Ni3InN (space group Pm-3m) by r2SCAN -> maximum phonon energy 74 meV
Y3MgIn2 (space group Cmmm) by r2SCAN -> maximum phonon energy 31 meV
Sc6SiSe5 (space group C2/m) by r2SCAN -> maximum phonon energy 48 meV
B2 LaIn by r2SCAN -> maximum phonon energy 19 meV
CaMg2Rh (space group Pnma) by r2SCAN -> maximum phonon energy 37 meV
A15 Zr3Au by PBEsol with spin–orbit coupling -> maximum phonon energy 30 meV
BaRuIrGe2 (space group I-4m2) by PBEsol with spin–orbit coupling -> maximum phonon energy 34 meV
Nb6AlTe (space group Pm-3) by r2SCAN -> maximum phonon energy 36 meV
Zr4Zn2O (space group C2/m) by r2SCAN -> maximum phonon energy 55 meV
CoGe2 (space group Cmce) by r2SCAN -> maximum phonon energy 36 meV
Pt4Si (space group P4/nmm) by PBEsol with spin–orbit coupling -> maximum phonon energy 52 meV
LaAu2Si2 (space group I4/mmm) by r2SCAN -> maximum phonon energy 51 meV
BaAg2 (space group P6/mmm) by r2SCAN -> maximum phonon energy 17 meV
D0a TiCu3 by r2SCAN -> maximum phonon energy 35 meV
PrRh3B2 (space group P6/mmm) by r2SCAN -> maximum phonon energy 77 meV
Pd3Te2 (space group Cmcm) by PBEsol with spin–orbit coupling -> maximum phonon energy 24 meV
Hf2AlN MAX phase (space group P63/mmc) by PBEsol with spin–orbit coupling -> maximum phonon energy 70 meV
eta-MgZn2 (space group P63/mmc) by r2SCAN -> maximum phonon energy 33 meV
MgPd6Bi (space group P4/mmm) by PBEsol with spin–orbit coupling -> maximum phonon energy 32 meV
damiaoite (PtIn2) by PBEsol with spin–orbit coupling -> maximum phonon energy 21 meV
Zr4Rh7Ge6 (space group Im-3m) by r2SCAN -> maximum phonon energy 36 meV
Ta3Ni2Si (space group Fd-3m) by r2SCAN -> maximum phonon energy 46 meV
LaRu2Si2 (space group I4/mmm) by r2SCAN -> maximum phonon energy 49 meV
Sc5Bi4Se (space group I4/mmm) by r2SCAN -> maximum phonon energy 30 meV
RhSn (space group P213) by PBEsol with spin–orbit coupling -> maximum phonon energy 27 meV
MgRh6P4 (space group P-6m2) by r2SCAN -> maximum phonon energy 54 meV
IrAl4Ge (space group I4_1/amd) by PBEsol with spin–orbit coupling -> maximum phonon energy 49 meV
Zn8TeSe7 (space group F-43m), electrons by PBEsol on HSE06 bands -> maximum phonon energy 30 meV
A15 Nb3Pt (space group Pm-3n) by r2SCAN -> maximum phonon energy 35 meV
luzonite-type InGa3P4 (space group P-43m), hole carriers by PBEsol on HSE06 bands with spin–orbit coupling -> maximum phonon energy 47 meV
Pt2CuAl (space group P4/mmm) by r2SCAN -> maximum phonon energy 42 meV
KCu4S3 (space group P4/mmm) by r2SCAN -> maximum phonon energy 38 meV